Calculated properties

The Fe_Al defect in rhombohedral perovskite LaAlO₃ (total magnetic moment 3 μB for q = +2 and 2 μB for q = +1) was studied in HSE06 (remark: the spin is unsure), where its (+/2+) level relative to the valence band maximum equals 0.87 eV and its (+/2+) level's depth below the conduction band minimum equals 4.59 eV.

Within one-shot HSE06 on r2SCAN+rVV10 orbitals and geometries, a free-standing Hf₀.₅Zr₀.₅O₂ slab (parent phase: tetragonal P42/nmc, orientation: (101), cation layers: 5) (indexed with a = 3.6 Å, b = 3.6 Å, c = 5.2 Å, Hf and Zr on alternating planes, each surface with 2 NH in place of O per 45 Å²) (remark: not checked against measurements; the bare film is only metastable) is found to have a reaction energy relative to the bare film per O replaced by NH, with NH₃ consumed and H₂O released (negative if favorable) of 0.937 eV.

Within PBEsol on r2SCAN geometries, Sc in solid solution in trigonal Ta₂C (space group P3̄m1) (rich limits from the elemental reference phases or the onset of spontaneous vacancy formation, neglecting secondary compound phases) (remark: the same calculation in r2SCAN missed its lab check) is found to have an equilibrium activation energy for diffusion by the Ta vacancy mechanism, relative to its most stable site (Ta-rich limit) of 8.75 eV and an equilibrium activation energy Q for diffusion via Ta vacancies in the C-rich limit, measured from its lowest-energy site of 7.75 eV.

the oxidation of the Si–Si bond in the silicon cluster model Si(OH)₃-SiH₂SiH₃ by HO₂⁻ in aqueous solution (3 extra explicit H2O, [etchant] = 1 M, multistep oxidation pathway) was studied in ωB97M-V/SMD//B3LYP-D4 (remark: this method missed its lab check; the change with temperature is unreliable), where its Gibbs free energy of activation ΔG‡ at 80 °C for the greatest climb from the reactants or any previously reached minimum equals 39.6 kJ mol⁻¹ and its log10(k_Eyring/s⁻¹) per bond at 80 °C with 1 mol/L etchant equals 7.0.